Calculated properties

* SnSi3 [Cmcm], (001) surface, 4.0 Å film, hydrogen-capped: DFT (LDA) ionization energy 5.2 eV
* Zn₂CdSTe₂ [Cm], neutral v_Te center (next to 2 Cd and 2 Zn), 36-atom cell, from the pure elements: DFT-PBEsol formation energy 2.1 eV
* AgZr₂ [I4/mmm]: optB88-vdW density of states within about 0.2 eV of the Fermi level 0.655 states/eV per atom, mean Fermi velocity 4.088 10⁵ m/s
* Zn₂Hg₂Se₂TeS [R3m]: DFT-PBE (remark: doubtful: the k-mesh, or the interpolation on it, may be too coarse) shear modulus (Hill average) 14.19 GPa, Young's modulus (Hill average) 38.59 GPa, elastic constant C11 63.15 GPa, elastic constant C12 40.11 GPa, Poisson's ratio (Hill average) 0.360, longitudinal speed of sound in a polycrystal 3.188 km/s
* Co₂PdSi₆(101̄1) slab [P3̄m1], 9.3 Å film: DFT (LDA) surface energy 1.4 J/m2
* SnGe₇Se₅Te₃ [Pm]: rev-vdW-DF2 mean distance from Te to its 3 nearest neighbours 2.827 Å
* Ge(001) slab, 5.7 Å film, hydrogen-capped: PBE+D3(BJ) ionization energy 5.1 eV
* Ga₂PdLi [Fm3̄m], Co_Pd center, 1 in 8: DFT (r2SCAN) density of states within about 0.4 eV of the Fermi level 0.256 states/eV per atom
* ZrTi₂CN₂(110) slab [I4mm], 6.6 Å film: PET-OMat-S (machine-learned potential) surface energy 1.2 J/m2
* CoCl₂ [P3̄m1], atomically thin sheet, 3 layers: revPBE electron affinity 5.4 eV
* 3R-CaSi₂ [R3̄m]: WC density of states within about 0.2 eV of the Fermi level 0.287 states/eV per atom, mean Fermi velocity 4.032 10⁵ m/s
* VZnLi₂O₄ [P6̄m2], neutral Va_Li center, 32-atom cell, from the pure elements: DFT-PBE formation energy 2.7 eV
* AlGaSb₂ [P3m1], neutral Heᵢ center, 36-atom cell, from the pure elements: DFT-PBEsol formation energy 0.4 eV
* AlGaN₂(112̄0) slab [P3m1], 7.9 Å film: DFT (LDA) ionization energy 5.9 eV
* VTaCdO₆ [Cm]: DFT-PBEsol formation energy -2.3 eV/atom
* ZrSiGeO₆ [P2]: DFT (LDA) mean electron effective mass 0.77 m_e